Calculations on a surface Ti atom (bonded to H and 8 Si, and to Si of the adsorbate; level with the adsorbate-free surface's top heavy atom) beside reacted SiH2Cl2 (split into SiH2 (on Si and Ti) and 2 × Cl (on Ti)) on bare (001) surface of C54-TiSi2 (coverage 0.64 × 10¹⁴ cm⁻²) with r²SCAN+rVV10 (remark: the thin slab distorts; the surface is metastable, as it has a lower form; other products may be lower) yield a r(Ti-H) of 1.93 Å, a shortest Ti–Si bond of 2.57 Å, a largest bonded Ti–Si distance of 2.90 Å and a d(Ti–Si_ads) of 2.66 Å.

With r²SCAN+rVV10, we obtain for a surface Ti atom (bonded to H and 5 N; 0.1 Å above the adsorbate-free surface's top heavy atom) beside reacted HBr (split into Br (on Ti) and H (on Ti)) on bare, unpassivated (100) TiN (coverage 0.86 × 10¹⁴ cm⁻²) (remark: other products may be lower) a r(Ti-H) of 1.75 Å, a shortest Ti–N bond of 2.12 Å and a largest bonded Ti–N distance of 2.23 Å.